Simulation summary

[HSE06] TiPt₂SSe₅ [P3m1, No. 156] (remark: doubtful): calculated Eg = 0.31 eV
[AM05] GaBi [I4/m, No. 87], on the lattice of InBi: calculated Eg = 0.00 eV
[LDA] TaMoN₂ [Pmm2, No. 25], Pmm2 order with 33% unlike pairs: calculated Eg = 0.00 eV
[HSE06] Al₂In₂PAsSb₂ [Amm2, No. 38]: calculated Eg = 0.80 eV